Computed values

crystal, case, functional, remark, result
α-quartz SiO2(10-10) with 7.6 vicinal silanols per nm², "etch step (*O)3Si(OH) + HCl(g) → (*O)3SiCl + H2O(g) (HCl replacing OH), supercell cross-section 1.31 nm²", r²SCAN+rVV10, so low a frequency is only rough, TS imaginary frequency (lower bound) 60 cm^-1
Si(111)-H surface, "reaction Si3H8(g) + H* → SiH3* + Si2H6(g) (exchange with a surface group; the molecule's Si atom gives one of its own H atoms to the leaving group, and takes the surface's) at a surface Si atom, periodic surface cell, 1.15 nm²", r²SCAN+rVV10, -, lower bound on the TS imaginary frequency 32 cm^-1